Within PET-OMat-S (machine-learned potential), the $\mathrm{V_{Ti}}^{0}$ defect in L12 TiRh$_{3}$ (32-atom cell, Ti-rich growth conditions) is found to have a defect formation enthalpy ΔH$_{f}$ of 4.55 eV.

The $\mathrm{W_{Mo}}^{0}$ defect (site 2 of 2) in ordered W$_{0.25}$Mo$_{0.75}$Te$_{2}$ [Imm2] (24-atom supercell, referenced to the pure elements) was studied in PBE (remark: doubtful: it includes the strain energy of another functional's geometry), where its defect formation enthalpy ΔH$_{f}$ equals 0.62 eV.

The $\mathrm{V_{Ta}}^{0}$ defect (site 2 of 2) in ordered Ta$_{0.75}$Nb$_{0.25}$C [P4/mmm] (32-atom supercell, referenced to the pure elements) was studied in LDA (remark: doubtful: it includes the strain energy of another functional's geometry), where its defect formation enthalpy ΔH$_{f}$ equals 5.04 eV.

Within PET-OMAD-S (machine-learned potential), the $\mathrm{V_{Ti}}^{0}$ defect in TiMoN$_{2}$ [P$\bar{3}$m1] (36-atom supercell, referenced to the pure elements) is found to have a defect formation enthalpy ΔH$_{f}$ of 3.44 eV.

A neutral Sn vacancy in Al3Sn [I4/mmm] (32-atom cell, Al-rich) was studied in r2SCAN (remark: doubtful), where its defect formation enthalpy ΔH$_{f}$ equals 0.40 eV.

The $\mathrm{Li_{i}}^{0}$ defect in ordered Mg$_{0.5}$Zn$_{0.5}$O [R$\bar{3}$m] (in-plane biaxial strain of -1.6%, (0001) orientation (pseudocubic {111}), 28-atom simulation cell, elemental phases as reference) was studied in LDA, where its defect formation enthalpy ΔH$_{f}$ equals 2.76 eV.

Within AM05, a neutral Mo vacancy (site 2 of 2) in MoN [P63/mmc] (32-atom cell, N-rich) (remark: doubtful: it includes the strain energy of another functional's geometry) is found to have a defect formation enthalpy ΔH$_{f}$ of -0.35 eV.

A neutral Sn-on-Si antisite (site 2 of 2) in SnSi2Ge3 [P3m1] (24-atom cell, from the pure elements) was studied in MACE-MPA-0 (machine-learned potential), where its defect formation enthalpy ΔH$_{f}$ equals 0.12 eV.